Simulation summary

ωB97M-V/C-PCM//B3LYP-D4 predicts that water-induced Si–F bond scission in the Si(SiH3)3–F cluster model of post-halogen-etch Si in aqueous media (pure water, 6 explicit water molecules added, via the associative pathway) (remark: this method missed its lab check; the change with temperature is unreliable) has a log10 of the Eyring rate per bond in s⁻¹ (80 °C, in pure water) of 0.9 and a log10 of the Eyring rate per bond in s⁻¹ (160 °C, in pure water) of 1.4. LC-ωPBE-D3(BJ)/SMD//B3LYP-D4 gives Si–Sn bond oxidation in Si(OH)3-SnH3 (SiGeSn cluster model) by aqueous H2O2 (3 extra explicit H2O, [etchant] = 1 M, multistep oxidation pathway) (remark: this method missed its lab check; the change with temperature is unreliable) a log10 of the Eyring rate per bond in s⁻¹ (80 °C, 1 mol/L of etchant) of -4.1. PBE0-D3(BJ)/SMD//B3LYP-D4 predicts that the aqueous HO2⁻ etch step that breaks the Hf-O bond of the HfO2 model cluster Hf(OH)3-OHf(OH)3 but not the etchant's O-O bond (extra explicit waters: 3, etchant: 1 M, path: new group binds to the metal first) (remark: this method missed its lab check; the change with temperature is unreliable; the metal has fewer neighbors than in many solids, so may react far more easily than its film; the metal may hold too few waters; ωB97M-V's barriers on metals are below measured ones; forms with a further bridge, which can be much lower, were left out) has a log10 of the Eyring rate per bond in s⁻¹ (80 °C, 1 mol/L of etchant) of 4.6. r2SCAN-D4/SMD//B3LYP-D4 gives the attack by the O atom of aqueous NH2OH on SiO2 (modeled by the Si(OH)F2-OSiH3 cluster) with rupture of the Si–O bond (with 3 extra explicit water molecules and 1 M etchant, via an associative route) (remark: this method missed its lab check; the change with temperature is unreliable) a log10 of the Eyring rate per bond in s⁻¹ (80 °C, 1 mol/L of etchant) of 4.4. ωB97M-V/C-PCM//B3LYP-D4 predicts that Ge–Ge bond rupture on H₂O attack in aqueous medium (germanium represented by the cluster GeH(GeH3)(OH)–GeH3) (adduct-free direct route in pure H₂O, 3 explicit waters in addition to the reactants) (remark: this method missed its lab check; the change with temperature is unreliable; ωB97M-V's barriers for Ge and SiGe are far above those from measured etch rates) has a log10 of the Eyring rate per bond in s⁻¹ (80 °C, in pure water) of -10.7 and a log10 of the Eyring rate per bond in s⁻¹ (160 °C, in pure water) of -7.8. r2SCAN-D4/SMD//B3LYP-D4 predicts that the aqueous cleavage of the Si-F bond of Si(OSiH3)3-F (a cluster model of fluorinated SiO2) by H3PO4 (3 further explicit waters, etchant at 1 mol/L, associative path) (remark: this method missed its lab check; the change with temperature is unreliable) has a log10 of the Eyring rate per bond in s⁻¹ (80 °C, 1 mol/L of etchant) of 1.5 and a log10 of the Eyring rate per bond in s⁻¹ (160 °C, 1 mol/L of etchant) of 1.3. DLPNO-CCSD(T)/CBS//B3LYP-D4 plus ωB97M-V/SMD solvation predicts that the aqueous cleavage of the P-O bond of PH(O)(OCH2CH3)-OCH2CH3 by acid hydrolysis with H3O⁺ (3 further explicit waters, etchant at 1 mol/L, associative path) (remark: this method missed its lab check; the change with temperature is unreliable; a lower path may exist; probably too high, as the hydronium must stay beside the bond) has a log10 of the Eyring rate per bond in s⁻¹ (80 °C, 1 mol/L of etchant) of -6.7 and a log10 of the Eyring rate per bond in s⁻¹ (160 °C, 1 mol/L of etchant) of -4.7. r2SCAN-D4/SMD//B3LYP-D4 predicts that Ge–Si bond oxidation in Ge(OH)2F-SiH3 (SiGe cluster model) by aqueous H2O2 (3 extra explicit H2O, [etchant] = 1 M, multistep oxidation pathway) (remark: this method missed its lab check; the change with temperature is unreliable; ωB97M-V's barriers for Ge and SiGe are far above those from measured etch rates) has a log10 of the Eyring rate per bond in s⁻¹ (80 °C, 1 mol/L of etchant) of 6.1. ωB97M-V/C-PCM//B3LYP-D4 predicts that Si(GeH3)3-H + HF (Si-H cleavage in water, SiGe cluster model) (with 3 extra explicit water molecules and 1 M etchant, via an associative route) (remark: this method missed its lab check; the change with temperature is unreliable) has a log10 of the Eyring rate per bond in s⁻¹ (80 °C, 1 mol/L of etchant) of -3.9. LC-ωPBE-D3(BJ)/SMD//B3LYP-D4 gives the oxidation of the Ge–H bond in the SiGe cluster model GeH2(SiH3)–H by H2O2 in aqueous solution (oxidation in a single elementary step, 1 molar etchant, 3 more waters included explicitly) (remark: this method missed its lab check; the change with temperature is unreliable; B3LYP-D4 and ωB97M-V disagree, so the saddle may be misplaced; ωB97M-V's barriers for Ge and SiGe are far above those from measured etch rates) a log10 of the Eyring rate per bond in s⁻¹ (80 °C, 1 mol/L of etchant) of -16.8. r2SCAN-D4/SMD//B3LYP-D4 gives the cleavage of the Ge–H bond in the germanium cluster model GeH(GeH3)2–H by H3PO4 in aqueous solution (explicit solvation by 3 extra waters, 1 molar etchant, direct channel, not via an adduct) (remark: this method missed its lab check; the change with temperature is unreliable; ωB97M-V's barriers for Ge and SiGe are far above those from measured etch rates) a log10 of the Eyring rate per bond in s⁻¹ (80 °C, 1 mol/L of etchant) of -9.0 and a log10 of the Eyring rate per bond in s⁻¹ (160 °C, 1 mol/L of etchant) of -6.7. PBE0-D3(BJ)/SMD//B3LYP-D4 gives Si-Si scission by HF2⁻(aq) (Si model cluster: SiH2(OH)-SiH3) (with 3 extra explicit water molecules and 1 M etchant, via an associative route) (remark: this method missed its lab check; the change with temperature is unreliable) a log10 of the Eyring rate per bond in s⁻¹ (80 °C, 1 mol/L of etchant) of 2.0. ωB97M-V/C-PCM//B3LYP-D4 gives the reaction in which OH⁻ cleaves the Si–O bond of the borosilicate glass model fragment Si(OH)3-OB(OH)2 in an aqueous medium (with 3 extra explicit water molecules and 1 M etchant, via an associative route) (remark: this method missed its lab check; the change with temperature is unreliable) a log10 of the Eyring rate per bond in s⁻¹ (80 °C, 1 mol/L of etchant) of 3.9. LC-ωPBE-D3(BJ)/SMD//B3LYP-D4 gives the aqueous cleavage of the Si-O bond of Si(OH)3-OSi(OH)3 (a cluster model of SiO2) by HF2⁻ with NH4⁺ (3 further explicit waters, etchant at 1 mol/L, its parts already together, associative path) (remark: this method missed its lab check; the change with temperature is unreliable) a log10 of the Eyring rate per bond in s⁻¹ (80 °C, 1 mol/L of preassociated etchant) of 4.6. r2SCAN-D4/SMD//B3LYP-D4 gives the aqueous cleavage of the Si-N bond of Si(NH2)2-NH in the ring Si(NH2)2NH(SiH2NH)2 (a cluster model of silicon nitride) by HF with H3O⁺ (3 more waters included explicitly, 1 mol dm⁻³ etchant with its components already associated, proceeds associatively) (remark: this method missed its lab check; the change with temperature is unreliable; probably overstates the barrier, as another protonated group would leave first; another path, with a much lower barrier, may be taken instead; ωB97M-V's Si-N barriers are far below those from measured etch rates) a log10 of the Eyring rate per bond in s⁻¹ (80 °C, 1 mol/L of preassociated etchant) of 9.4. r2SCAN-D4/SMD//B3LYP-D4 gives hydrolysis of the B-O bond in BF2-OSi(OH)3 (a borosilicate glass cluster model) by water in aqueous solution (pure water, 3 explicit water molecules added, via the associative pathway) (remark: this method missed its lab check; the change with temperature is unreliable) a log10 of the Eyring rate per bond in s⁻¹ (80 °C, in pure water) of 6.2 and a log10 of the Eyring rate per bond in s⁻¹ (160 °C, in pure water) of 7.6. PBE0-D3(BJ)/SMD//B3LYP-D4 gives the aqueous oxidation of the Ge-Ge bond of GeH2(OH)-GeH3 (a cluster model of germanium) by HO2⁻ (3 further explicit waters, etchant at 1 mol/L, one-step oxidation) (remark: this method missed its lab check; the change with temperature is unreliable; ωB97M-V's barriers for Ge and SiGe are far above those from measured etch rates) a log10 of the Eyring rate per bond in s⁻¹ (80 °C, 1 mol/L of etchant) of 0.8. LC-ωPBE-D3(BJ)/SMD//B3LYP-D4 gives the Zn-O cleavage step in wet etching of In, Ga, Zn or Sn oxide (e.g. IGZO or ITO) with aqueous NH3 (cluster model Zn(OH)(H2O)2-OZn(OH)(H2O)2) (extra explicit waters: 3, etchant: 1 M, path: new group binds to the metal first) (remark: this method missed its lab check; the change with temperature is unreliable; the metal has fewer neighbors than in many solids, so may react far more easily than its film; the metal may hold too few waters; ωB97M-V's barriers on metals are below measured ones; forms with a further bridge, which can be much lower, were left out) a log10 of the Eyring rate per bond in s⁻¹ (80 °C, 1 mol/L of etchant) of 7.3. LC-ωPBE-D3(BJ)/SMD//B3LYP-D4 predicts that the reaction of NH3 with Ge(SiH3)(OH)2–SiH3 (model compound for SiGe) that cleaves the Ge–Si linkage in aqueous solution (explicit solvation by 3 extra waters, 1 molar etchant, direct channel, not via an adduct) (remark: this method missed its lab check; the change with temperature is unreliable; ωB97M-V's barriers for Ge and SiGe are far above those from measured etch rates) has a log10 of the Eyring rate per bond in s⁻¹ (80 °C, 1 mol/L of etchant) of -11.2. LC-ωPBE-D3(BJ)/SMD//B3LYP-D4 gives the aqueous cleavage of the Si-O bond of Si(OH)-O at a corner of the cage Si4O6, whose other corners bear H (a cluster model of SiO2) by HF2⁻ (with 3 extra explicit water molecules and 1 M etchant, via an associative route) (remark: this method missed its lab check; the change with temperature is unreliable) a log10 of the Eyring rate per bond in s⁻¹ (80 °C, 1 mol/L of etchant) of 5.6. LC-ωPBE-D3(BJ)/SMD//B3LYP-D4 gives Si–C scission (cluster: Si(OH)3-CH3, model for: low-k OSG, etchant: aq. OH⁻) (with 3 extra explicit water molecules and 1 M etchant, via an associative route) (remark: this method missed its lab check; the change with temperature is unreliable) a log10 of the Eyring rate per bond in s⁻¹ (80 °C, 1 mol/L of etchant) of -9.7. r2SCAN-D4/SMD//B3LYP-D4 gives the aqueous cleavage of the Si-O bond of Si(OSiH3)(OH)2-OSiH3 (a cluster model of SiO2) by HF (6 further explicit waters, etchant at 1 mol/L, associative path) (remark: this method missed its lab check; the change with temperature is unreliable) a log10 of the Eyring rate per bond in s⁻¹ (80 °C, 1 mol/L of etchant) of 3.3. DLPNO-CCSD(T)/CBS//B3LYP-D4 plus ωB97M-V/SMD solvation gives the aqueous reaction Si(OH)F2-NHSiH3 + F⁻ (Si–N cleavage, SiN_x cluster model) (with 3 extra explicit water molecules and 1 M etchant, via an associative route) (remark: this method missed its lab check; the change with temperature is unreliable; ωB97M-V's Si-N barriers are far below those from measured etch rates) a log10 of the Eyring rate per bond in s⁻¹ (80 °C, 1 mol/L of etchant) of 2.5. r2SCAN-D4/SMD//B3LYP-D4 gives the aqueous cleavage of the Si-O bond of Si(OSiH3)2(SiH3)-OSiH3 (a cluster model of silicon's native oxide) by HF2⁻ (3 further explicit waters, etchant at 1 mol/L, associative path) (remark: this method missed its lab check; the change with temperature is unreliable) a log10 of the Eyring rate per bond in s⁻¹ (80 °C, 1 mol/L of etchant) of 3.5. LC-ωPBE-D3(BJ)/SMD//B3LYP-D4 gives acid hydrolysis of the Ga–P bond in the GaP cluster model Ga(OH)2(H2O)-PH2 by aqueous H3O⁺ (1 further explicit water, etchant at 1 mol/L, hydrolysis) (remark: this method missed its lab check; the change with temperature is unreliable; the metal has fewer neighbors than in many solids, so may react far more easily than its film; the metal may hold too few waters; with so few waters the separated reactants lie too high, so the etchant seems too reactive; ωB97M-V's barriers on metals are below measured ones) a log10 of the Eyring rate per bond in s⁻¹ (80 °C, 1 mol/L of etchant) of 5.7 and a log10 of the Eyring rate per bond in s⁻¹ (160 °C, 1 mol/L of etchant) of 6.8. ωB97M-V/C-PCM//B3LYP-D4 predicts that the wet-etch step in which aqueous F⁻ breaks the Al-N bond of the AlN cluster model Al(OH)2(H2O)-NHAl(OH)2(H2O) (extra explicit waters: 3, etchant: 1 M, path: new group binds to the metal first) (remark: this method missed its lab check; the change with temperature is unreliable; the metal has fewer neighbors than in many solids, so may react far more easily than its film; the metal may hold too few waters; ωB97M-V's barriers on metals are below measured ones; forms with a further bridge, which can be much lower, were left out) has a log10 of the Eyring rate per bond in s⁻¹ (80 °C, 1 mol/L of etchant) of 6.6. LC-ωPBE-D3(BJ)/SMD//B3LYP-D4 gives the aqueous cleavage of the Si-N bond of Si(NH2)2(OH)-NHSiH3 (a cluster model of silicon nitride) by acetic acid (3 further explicit waters, etchant at 1 mol/L, associative path) (remark: this method missed its lab check; the change with temperature is unreliable; probably overstates the barrier, as another protonated group would leave first; ωB97M-V's Si-N barriers are far below those from measured etch rates) a log10 of the Eyring rate per bond in s⁻¹ (80 °C, 1 mol/L of etchant) of 4.6. DLPNO-CCSD(T)/CBS//B3LYP-D4 plus ωB97M-V/SMD solvation gives the reaction of HF with SiF3–SnH3 (model compound for SiGeSn) that cleaves the Si–Sn linkage in aqueous solution (with 3 extra explicit water molecules and 1 M etchant, via an associative route) (remark: this method missed its lab check; the change with temperature is unreliable) a log10 of the Eyring rate per bond in s⁻¹ (80 °C, 1 mol/L of etchant) of 1.9. LC-ωPBE-D3(BJ)/SMD//B3LYP-D4 gives aqueous Ge–H oxidation of germanium, modeled as a GeH2(GeH3)-H cluster, with peracetic acid as the oxidant (oxidation in a single elementary step, 1 molar etchant, 3 more waters included explicitly) (remark: this method missed its lab check; the change with temperature is unreliable; B3LYP-D4 and ωB97M-V disagree, so the saddle may be misplaced; ωB97M-V's barriers for Ge and SiGe are far above those from measured etch rates) a log10 of the Eyring rate per bond in s⁻¹ (80 °C, 1 mol/L of etchant) of -10.5. ωB97M-V/C-PCM//B3LYP-D4 gives the aqueous cleavage of the Si-Br bond of SiH3-Br by HF (3 further explicit waters, etchant at 1 mol/L, associative path) (remark: this method missed its lab check; the change with temperature is unreliable) a log10 of the Eyring rate per bond in s⁻¹ (80 °C, 1 mol/L of etchant) of 7.3. PBE0-D3(BJ)/SMD//B3LYP-D4 predicts that the aqueous-phase reaction of water with SiH2(OH)–OSiH3 (hydrogen silsesquioxane cluster model) that breaks the Si–O bond (pure water, 3 explicit water molecules added, via the associative pathway) (remark: this method missed its lab check; the change with temperature is unreliable) has a log10 of the Eyring rate per bond in s⁻¹ (80 °C, in pure water) of -0.1 and a log10 of the Eyring rate per bond in s⁻¹ (160 °C, in pure water) of 0.6. PBE0-D3(BJ)/SMD//B3LYP-D4 predicts that H2PO4⁻-mediated Ge–O bond scission in the GeO2 model cluster Ge(OH)3-OGe(OH)3 in water (with 3 extra explicit water molecules and 1 M etchant, via an associative route) (remark: this method missed its lab check; the change with temperature is unreliable) has a log10 of the Eyring rate per bond in s⁻¹ (80 °C, 1 mol/L of etchant) of 6.3 and a log10 of the Eyring rate per bond in s⁻¹ (160 °C, 1 mol/L of etchant) of 6.5.